Calculated properties

## calcium cobalt nickel phosphide Ca$_{2}$CoNi$_{3}$P$_{4}$ (space group P$\bar{4}$m2), neutral Co vacancy, 40-atom cell, from the pure elements
SevenNet-0 (machine-learned potential) results
ΔE$_{f}$: 1.02 eV

## In$_{7}$NP$_{6}$ (space group Imm2), neutral In vacancy (site 4 of 4), 28-atom cell, from the pure elements
r2SCAN+D3(BJ) results
ΔE$_{f}$: 4.35 eV

## Ti$_{3}$Ta$_{2}$Nb$_{2}$Ru$_{7}$ intermetallic (space group Pm), neutral Ta vacancy (site 1 of 2), 28-atom cell, from the pure elements
vdW-DF results
remark: doubtful: it includes the strain energy of another functional's geometry
ΔE$_{f}$: 1.29 eV

## Hf2TaS2Se4 (space group P3m1), neutral Se-on-S antisite (next to 3 Ta), 36-atom cell, from the pure elements
PET-OMat-S (machine-learned potential) results
remark: doubtful: it includes the strain energy of another functional's geometry
ΔE$_{f}$: 0.30 eV